Crystal, System, Theory, Remark, Result
reaction Al(C2H5)2(acac)* → Al(C2H5)(acac)* + C2H5* on Al-terminated NiAl(100), acac: acetylacetonate, rev-vdW-DF2, -, Al-C bond length in the transition state (breaking bond) 2.13 Å; magnitude of the imaginary frequency at the transition state in the rigid-slab approximation 58 cm^-1; net Bader charge of the adsorbate at the transition state -1.91 e; ΔZPE‡ (forward) 0.01 eV
reaction Al(CH3CH(CH2)CH3)(Cp)* → Al(Cp)* + CH3CH(CH2)CH3* on Al/Cu-terminated η2-CuAl(001) (axes b < c < a), -, rev-vdW-DF2, -, Al-C bond length in the transition state (breaking bond) 2.41 Å; magnitude of the imaginary frequency at the transition state in the rigid-slab approximation 84 cm^-1; net Bader charge of the adsorbate at the transition state -0.08 e; ΔZPE‡ (forward) -0.01 eV
reaction Al(C2H5)(Cp)* → Al(C2H5)* + (Cp)* on Al-terminated Ni2Al3(10-11), -, rev-vdW-DF2, the saddle has no imaginary mode on a rigid slab, Al-C bond length in the transition state (breaking bond) 2.67 Å; net Bader charge of the adsorbate at the transition state -1.71 e; ΔZPE‡ (forward) -0.01 eV
the reaction Al(C2H5)3* → Al(C2H5)2* + C2H5* on Al-terminated γ-TiAl(110) precovered with 3.7 N(CH3)2 per nm², 1.37 nm² cell, rev-vdW-DF2, "the barrier may be far too high, as the path may not begin at the reactant's lowest pose; the layer rearranges into a higher form than its reference, and a lower one may exist; getting through the layer probably has a higher barrier", Al-C bond length in the transition state (breaking bond) 2.79 Å; magnitude of the imaginary frequency at the transition state in the rigid-slab approximation 100 cm^-1; net Bader charge of the adsorbate at the transition state -0.76 e; ΔZPE‡ (forward) 0.00 eV
the reaction Al(C2H5)2F* → Al(C2H5)F* + C2H5* on Al-terminated D023-ZrAl3(110), -, rev-vdW-DF2, -, Al-C bond length in the transition state (breaking bond) 2.56 Å; magnitude of the imaginary frequency at the transition state in the rigid-slab approximation 45 cm^-1; net Bader charge of the adsorbate at the transition state -1.20 e; ΔZPE‡ (forward) -0.01 eV
AlH(CH₃)₂I* dissociating to AlH(CH₃)I* + CH₃* on Al/Cu-terminated θ-CuAl₂ (101), -, rev-vdW-DF2, "the surface itself rearranges; the barrier may be far too high, as the path may not begin at the reactant's lowest pose", Al-C bond length in the transition state (breaking bond) 2.62 Å; magnitude of the imaginary frequency at the transition state in the rigid-slab approximation 106 cm^-1; net Bader charge of the adsorbate at the transition state -1.08 e; ΔZPE‡ (forward) -0.02 eV